{"compound": "gold grain-boundary diffusion along the CSL Σ5 (310)[001] symmetric tilt boundary in face-centred cubic rhodium", "method": "RPBE", "remark": "the same calculation in r2SCAN missed its lab check; may depend on the cell's width", "Q = E_f + Em along [001] (E_f = 0 if no defect must form) [eV]": 1.78, "Q = E_f + Em along [13̄0] (E_f = 0 if no defect must form) [eV]": 1.95, "minimum activation energy over directions, referenced to bulk diffusion [eV]": -1.42, "segregation-corrected activation energy difference, Qgb + E_seg − Q_bulk (easiest direction) [eV]": -2.01}
{"compound": "diffusive transport of phosphorus in the bulk of copper", "method": "RPBE", "remark": "the same calculation in r2SCAN missed its lab check", "Ea (diffusion, incl. any defect formation) [eV]": 1.29}
{"compound": "Al diffusion along the Σ3(111)[11̄0] symmetric tilt GB in fcc Ir", "method": "r²SCAN", "remark": "this method missed its lab check", "Q = E_f + Em along [11̄0] (E_f = 0 if no defect must form) [eV]": 3.65, "Q = E_f + Em along [112̄] (E_f = 0 if no defect must form) [eV]": 3.65, "minimum activation energy over directions, referenced to bulk diffusion [eV]": -0.46, "segregation-corrected activation energy difference, Qgb + E_seg − Q_bulk (easiest direction) [eV]": -0.60}
{"compound": "diffusive transport of silicon in the bulk of ruthenium", "method": "r²SCAN", "remark": "this method missed its lab check", "Ea (diffusion, incl. any defect formation) [eV]": 4.32}